Computed values

When a vacancy on the Mg sublattice in chalcopyrite MgSiAs2 (space group I-42d, tetragonal) is calculated with r²SCAN with HSE06 band edges, the transition level above valence band (-1/-2) is 0.81 eV and the transition level below conduction band (-1/-2) is 1.00 eV.

We ran HSE06 hybrid DFT on interstitial Nd in NdSF (space group P4/nmm) (remark: 4f levels left out) and found that its transition level above valence band (+3/+2) is 1.94 eV, its transition level below conduction band (+3/+2) is 0.22 eV, its transition level above valence band (+2/+1) is 2.06 eV and its transition level below conduction band (+2/+1) is 0.10 eV.

We ran r²SCAN with HSE06 band edges on O-site F in triclinic SrBi6O4(PO4)4 (space group P-1, triclinic) (2i Wyckoff site with reduced coordinates (0.32, 0.91, 0.9)) (remark: further charges may be stable) and found that its transition level above valence band (+1/-1) is 3.79 eV and its transition level below conduction band (+1/-1) is 1.15 eV.

We ran HSE06 hybrid DFT on a Sm-on-Cs antisite in monoclinic CsSm(CO3)2 (space group C2/c, monoclinic) (remark: further charges may be stable; 4f levels left out) and found that its transition level above valence band (+2/0) is 3.88 eV and its transition level below conduction band (+2/0) is 2.17 eV.